{"compound": "single Au atom on suspended graphene with a hexavacancy (one C6 ring missing) whose 6 rim atoms are each saturated with one F", "method": "rev-vdW-DF2 on r2SCAN+rVV10 geometries", "remark": "not checked against measurements", "penetration barrier through the sheet from the landing site [eV]": 1.79}
{"compound": "one In atom on a free-standing GaSe monolayer missing one Se atom from its upper face", "method": "RPBE on r2SCAN+rVV10 geometries", "remark": "not checked against measurements", "penetration barrier from above, relative to the landing site [eV]": 2.51, "activation energy for passing through the sheet from below, starting from the landing site [eV]": 2.42}
{"compound": "isolated Li atom on substrate-free 1H-WS2 single layer with two side-by-side through-thickness S divacancies", "method": "RPBE on r2SCAN+rVV10 geometries", "remark": "not checked against measurements; the top is a crossing of two electronic states", "penetration barrier through the sheet from the landing site [eV]": 3.28}
{"compound": "one Li atom on free-standing monolayer 1H-MoS2 with a 21.8° tilt boundary of pentagons and heptagons, with Mo-Mo bonds", "method": "r2SCAN+rVV10", "remark": "not checked against measurements", "penetration barrier through the sheet from the landing site [eV]": 2.10}
{"compound": "Co adatom on a free-standing 1T-SnS2 monolayer with a nearest-neighbour S divacancy across the layer, one vacancy in the top and one in the bottom face", "method": "r2SCAN+rVV10", "remark": "not checked against measurements", "penetration barrier through the sheet from the landing site [eV]": 1.56}
{"compound": "one Hf atom on free-standing pristine monolayer InSe", "method": "rev-vdW-DF2 on r2SCAN+rVV10 geometries", "remark": "not checked against measurements; the atom pulls one of the sheet's from its place", "penetration barrier through the sheet from the landing site [eV]": 1.21}
{"compound": "Ru adatom on free-standing single-layer 1H-MoS2 with a 21.8° tilt boundary of 5- and 7-fold rings containing Mo-Mo bonds", "method": "rev-vdW-DF2 on r2SCAN+rVV10 geometries", "remark": "not checked against measurements; assumes that the spin changes freely; leaving the opening costs more", "penetration barrier through the sheet from the landing site [eV]": 1.10}
{"compound": "one Na atom on free-standing graphene with a Stone-Wales defect", "method": "RPBE on r2SCAN+rVV10 geometries", "remark": "not checked against measurements", "penetration barrier through the sheet from the landing site [eV]": 8.21}
{"compound": "Ru adatom on free-standing 1H-WSe2 monolayer with a WSe_3 vacancy cut from the upper face, one W removed with three of its Se neighbours", "method": "rev-vdW-DF2 on r2SCAN+rVV10 geometries", "remark": "not checked against measurements; assumes that the spin changes freely; leaving the opening costs more", "penetration barrier from above, relative to the landing site [eV]": 1.18, "activation energy for passing through the sheet from below, starting from the landing site [eV]": 1.18}
{"compound": "one Mg atom on free-standing graphene with a divacancy whose 4 rim atoms each carry one H", "method": "HSE06+rVV10 on r2SCAN+rVV10 geometries", "remark": "not checked against measurements", "penetration barrier through the sheet from the landing site [eV]": 1.72}
{"compound": "one Rh atom on free-standing monolayer 1H-MoS2 with a 21.8° tilt boundary of pentagons and heptagons, with Mo-Mo bonds", "method": "rev-vdW-DF2 on r2SCAN+rVV10 geometries", "remark": "not checked against measurements; leaving the opening costs more", "penetration barrier through the sheet from the landing site [eV]": 1.46}
{"compound": "lone Ca atom on a substrate-free pristine 1T-HfSe2 single layer", "method": "RPBE on r2SCAN+rVV10 geometries", "remark": "not checked against measurements; may not be converged", "penetration barrier through the sheet from the landing site [eV]": 3.93}
{"compound": "lone titanium adatom on suspended monolayer 1H-WS2 with one W vacancy and its entire first S coordination shell of six atoms also vacant", "method": "r2SCAN+rVV10", "remark": "not checked against measurements; the empty opening is metastable; leaving the opening costs more", "penetration barrier through the sheet from the landing site [eV]": 0.15}
{"compound": "single Zn atom on free-standing graphene with a C monovacancy", "method": "HSE06+rVV10 on r2SCAN+rVV10 geometries", "remark": "not checked against measurements", "penetration barrier through the sheet from the landing site [eV]": 1.68}
{"compound": "one sodium atom on an unsupported, defect-free monolayer of 1H-MoTe2", "method": "r2SCAN+rVV10", "remark": "not checked against measurements", "penetration barrier through the sheet from the landing site [eV]": 3.50}
{"compound": "one W atom on free-standing monolayer h-BN with a single B vacancy", "method": "RPBE on r2SCAN+rVV10 geometries", "remark": "not checked against measurements; assumes that the spin changes freely; leaving the opening costs more", "penetration barrier through the sheet from the landing site [eV]": 1.54}
{"compound": "lone K atom on a substrate-free h-BN monolayer having a single vacancy at an N site", "method": "rev-vdW-DF2 on r2SCAN+rVV10 geometries", "remark": "not checked against measurements", "penetration barrier from above, relative to the landing site [eV]": 7.53, "activation energy for passing through the sheet from below, starting from the landing site [eV]": 7.53}
{"compound": "one Mn atom on free-standing monolayer h-BN with a single N vacancy", "method": "HSE06+rVV10 on r2SCAN+rVV10 geometries", "remark": "not checked against measurements; the top is a crossing of two electronic states; assumes that the spin changes freely", "penetration barrier from above, relative to the landing site [eV]": 2.88, "activation energy for passing through the sheet from below, starting from the landing site [eV]": 2.88}
{"compound": "one Zn atom on substrate-free monolayer 1H-TaS2 with one vacant Ta site", "method": "rev-vdW-DF2", "remark": "not checked against measurements; a trap on the path costs more to leave; leaving the opening costs more", "penetration barrier through the sheet from the landing site [eV]": 0.16}
{"compound": "Zn adatom on a free-standing 1H-WSe2 monolayer containing a single top-layer Se vacancy", "method": "HSE06+rVV10 on r2SCAN+rVV10 geometries", "remark": "not checked against measurements; a trap on the path costs more to leave", "penetration barrier from above, relative to the landing site [eV]": 3.61, "activation energy for passing through the sheet from below, starting from the landing site [eV]": 3.49}
{"compound": "one Co atom on free-standing graphene with a four-atom vacancy (one C plus its three nearest neighbours removed) whose 6 rim atoms each carry one H", "method": "r2SCAN+rVV10", "remark": "not checked against measurements; leaving the opening costs more", "penetration barrier through the sheet from the landing site [eV]": 0.83}
{"compound": "single ruthenium atom on free-standing graphene with a C monovacancy under a 6% biaxial tensile strain", "method": "HSE06+rVV10 on r2SCAN+rVV10 geometries", "remark": "not checked against measurements; assumes that the spin changes freely; leaving the opening costs more", "penetration barrier through the sheet from the landing site [eV]": 1.42}
{"compound": "one nickel atom on an unsupported, defect-free monolayer of 1H-WS2", "method": "HSE06+rVV10 on r2SCAN+rVV10 geometries", "remark": "not checked against measurements", "penetration barrier through the sheet from the landing site [eV]": 3.84}
{"compound": "one In atom on free-standing monolayer 1H-MoSe2 with O in place of one Se of the upper face", "method": "HSE06+rVV10 on r2SCAN+rVV10 geometries", "remark": "not checked against measurements", "penetration barrier from above, relative to the landing site [eV]": 4.80, "activation energy for passing through the sheet from below, starting from the landing site [eV]": 4.30}
{"compound": "Bi adatom on a free-standing h-BN monolayer with a 21.8° 5-7 grain boundary with N-N bonds", "method": "RPBE on r2SCAN+rVV10 geometries", "remark": "not checked against measurements; assumes that the spin changes freely", "penetration barrier from above, relative to the landing site [eV]": 4.57, "activation energy for passing through the sheet from below, starting from the landing site [eV]": 4.92}
{"compound": "single Zr atom on a pristine 2D GaS sheet, one monolayer thick and freestanding", "method": "HSE06+rVV10 on r2SCAN+rVV10 geometries", "remark": "not checked against measurements; the atom pulls one of the sheet's from its place; a trap on the path costs more to leave; assumes that the spin changes freely", "penetration barrier through the sheet from the landing site [eV]": 0.89}
{"compound": "single Fe atom on freestanding 1H-MoS2 monolayer with two adjacent S vacancies in the top S layer", "method": "r2SCAN+rVV10", "remark": "not checked against measurements; assumes that the spin changes freely", "penetration barrier from above, relative to the landing site [eV]": 3.13, "activation energy for passing through the sheet from below, starting from the landing site [eV]": 1.67}
{"compound": "Nb adatom on free-standing h-BN monolayer containing a four-atom nanopore (one N and its three nearest neighbours) with O in place of its 6 rim atoms", "method": "RPBE on r2SCAN+rVV10 geometries", "remark": "not checked against measurements; the top is a crossing of two electronic states; assumes that the spin changes freely", "penetration barrier through the sheet from the landing site [eV]": 0.68}
{"compound": "one molybdenum atom on an unsupported, defect-free monolayer of 1H-MoS2", "method": "RPBE on r2SCAN+rVV10 geometries", "remark": "not checked against measurements; the saddle is unconfirmed; a trap on the path costs more to leave; assumes that the spin changes freely", "penetration barrier through the sheet from the landing site [eV]": 2.33}
{"compound": "Hf adatom on a free-standing 1H-WSe2 monolayer containing a single top-layer Se vacancy", "method": "r2SCAN+rVV10", "remark": "not checked against measurements; from below, a trap on the path costs more to leave; assumes that the spin changes freely; leaving the opening costs more", "penetration barrier from above, relative to the landing site [eV]": 4.54, "activation energy for passing through the sheet from below, starting from the landing site [eV]": 0.28}
{"compound": "isolated Pd atom on substrate-free 1H-WSe2 single layer with two side-by-side through-thickness Se divacancies", "method": "RPBE on r2SCAN+rVV10 geometries", "remark": "not checked against measurements; leaving the opening costs more", "penetration barrier through the sheet from the landing site [eV]": 1.84}
{"compound": "one Ti atom on free-standing monolayer h-BN with a single B vacancy, at 2% biaxial tension", "method": "rev-vdW-DF2 on r2SCAN+rVV10 geometries", "remark": "not checked against measurements; leaving the opening costs more", "penetration barrier through the sheet from the landing site [eV]": 1.07}